spinel CrFeZnO4 (Imma)
functional: DFT-HSE06
computed band gap E_g: 2.68 eV

monoclinic K2TeF7 (C2/c)
functional: DFT-r2SCAN
computed band gap E_g: 0.66 eV

monoclinic PuCs2O2Br4 (C2/m)
functional: r2SCAN+rVV10
computed band gap E_g: 0.92 eV

Na2SO4 (Cmcm)
functional: DFT-HSE06
computed band gap E_g: 7.10 eV

KMgNiAtO6 (P312)
functional: DFT-HSE06
computed band gap E_g: 2.43 eV

monoclinic RhMn4S8 (C2/m)
functional: DFT-HSE06
computed band gap E_g: 0.23 eV

monoclinic Bi2Ag2Ca (P21/m)
functional: r2SCAN+rVV10
computed band gap E_g: 0.00 eV

orthorhombic Ni6B2As (Immm)
functional: DFT-r2SCAN
computed band gap E_g: 0.00 eV

Mg2AgZn6 (C2/m)
functional: DFT-r2SCAN
computed band gap E_g: 0.00 eV

Co2NbS3 (P21/m)
functional: DFT-HSE06
computed band gap E_g: 0.28 eV

orthorhombic Rb4At3Br (Cmmm)
functional: DFT-HSE06
computed band gap E_g: 3.97 eV

CeSbTe (P4/nmm)
functional: r2SCAN+rVV10
computed band gap E_g: 0.00 eV

triclinic TiMn7Ca7SrO21 (P1)
functional: DFT-HSE06
computed band gap E_g: 0.00 eV

monoclinic Rh2Ca3As4 (C2/m)
functional: DFT-HSE06
computed band gap E_g: 0.00 eV

rhombohedral Pb3LiK3O8 (R-3m)
functional: DFT-HSE06
computed band gap E_g: 2.35 eV

tetragonal Sr4GeSe5 (I4)
functional: DFT-HSE06
computed band gap E_g: 3.05 eV